{"formula": "the reaction SiO* → O* + Si* on Si-terminated MnP-type RhSi(011) (axes b < a < c)", "xc": "harmonic transition-state theory on rev-vdW-DF2", "remark": "this method missed its lab check on barriers", "log10 of the forward rate constant in s⁻¹ (200 °C)": -0.1, "log10 of the forward rate constant in s⁻¹ (300 °C)": 2.3, "log10 of the forward rate constant in s⁻¹ (400 °C)": 3.9, "log10 of the backward rate constant in s⁻¹ (300 °C, per site at unit coverages)": 12.9, "log10 of the reaction probability per collision from the gas (300 °C)": 0.0}
{"formula": "reaction H2O* + Cl* → HCl* + OH* on the Co/Si-terminated CoSi2(110) surface", "xc": "harmonic transition-state theory on r2SCAN+rVV10//rev-vdW-DF2", "remark": "the same calculation in rev-vdW-DF2 missed its lab check on barriers", "log10 of the forward rate constant in s⁻¹ (200 °C, per site at unit coverages)": 7.9, "log10 of the forward rate constant in s⁻¹ (300 °C, per site at unit coverages)": 8.5, "log10 of the forward rate constant in s⁻¹ (400 °C, per site at unit coverages)": 9.0, "log10 of the backward rate constant in s⁻¹ (300 °C, per site at unit coverages)": 11.1}
{"formula": "the reaction C6H6* → cyclo[CCHCHCHCHCH]* + H* on Mo(321)", "xc": "harmonic transition-state theory on r2SCAN+rVV10//rev-vdW-DF2", "remark": "the same calculation in rev-vdW-DF2 missed its lab check on barriers", "log10 of the forward rate constant in s⁻¹ (200 °C)": 5.1, "log10 of the forward rate constant in s⁻¹ (300 °C)": 6.5, "log10 of the forward rate constant in s⁻¹ (400 °C)": 7.5, "log10 of the backward rate constant in s⁻¹ (300 °C, per site at unit coverages)": 3.2, "log10 of the reaction probability per collision from the gas (300 °C)": 0.0}
{"formula": "the reaction MoOCl2* → MoCl2* + O* on Si-terminated Mo3Si(110)", "xc": "harmonic transition-state theory on r2SCAN+rVV10//rev-vdW-DF2", "remark": "the same calculation in rev-vdW-DF2 missed its lab check on barriers", "log10 of the forward rate constant in s⁻¹ (200 °C)": 8.9, "log10 of the forward rate constant in s⁻¹ (300 °C)": 9.6, "log10 of the forward rate constant in s⁻¹ (400 °C)": 10.0, "log10 of the backward rate constant in s⁻¹ (300 °C, per site at unit coverages)": 10.2}
{"formula": "elementary step AlHF* → AlF* + H* at the Al/Ni-terminated (110) surface of NiAl", "xc": "harmonic transition-state theory on r2SCAN+rVV10//rev-vdW-DF2", "remark": "the same calculation in rev-vdW-DF2 missed its lab check on barriers", "log10 of the forward rate constant in s⁻¹ (200 °C)": 12.8, "log10 of the forward rate constant in s⁻¹ (300 °C)": 12.9, "log10 of the forward rate constant in s⁻¹ (400 °C)": 12.9, "log10 of the backward rate constant in s⁻¹ (300 °C, per site at unit coverages)": 10.9}
{"formula": "surface reaction SiBr3N(CH3)2(a) → SiBr2N(CH3)2(a) + Br(a) on the Si termination of TiSi(210) (unit cell axes b < c < a)", "xc": "harmonic transition-state theory on rev-vdW-DF2", "remark": "this method missed its lab check on barriers; the saddle is mainly another motion than the bond's breaking", "log10 of the forward rate constant in s⁻¹ (200 °C)": 8.4, "log10 of the forward rate constant in s⁻¹ (300 °C)": 8.9, "log10 of the forward rate constant in s⁻¹ (400 °C)": 9.2, "log10 of the backward rate constant in s⁻¹ (300 °C, per site at unit coverages)": -6.7, "log10 of the reaction probability per collision from the gas (300 °C)": -0.6}
{"formula": "the reaction Ti(N(CH3)2)2Cl2* + AlI3* → Ti(N(CH3)2)2Cl* + AlClI3* on Al-terminated Al3Ti(110)", "xc": "harmonic transition-state theory on r2SCAN+rVV10//rev-vdW-DF2", "remark": "the same calculation in rev-vdW-DF2 missed its lab check on barriers; may include the slab's own magnetism; the program warned about an electronic state; only an estimate, as no saddle converged; further bonds break past the saddle", "log10 of the forward rate constant in s⁻¹ (200 °C, per site at unit coverages)": -1.8, "log10 of the forward rate constant in s⁻¹ (300 °C, per site at unit coverages)": 0.9, "log10 of the forward rate constant in s⁻¹ (400 °C, per site at unit coverages)": 2.8}
{"formula": "the reaction RuCp(CO)2* → Ru(CO)2* + (Cp)* on Ru(10-15)", "xc": "harmonic transition-state theory on r2SCAN+rVV10//rev-vdW-DF2", "remark": "the same calculation in rev-vdW-DF2 missed its lab check on barriers", "log10 of the forward rate constant in s⁻¹ (200 °C)": 8.2, "log10 of the forward rate constant in s⁻¹ (300 °C)": 8.9, "log10 of the forward rate constant in s⁻¹ (400 °C)": 9.5, "log10 of the backward rate constant in s⁻¹ (300 °C, per site at unit coverages)": 6.3}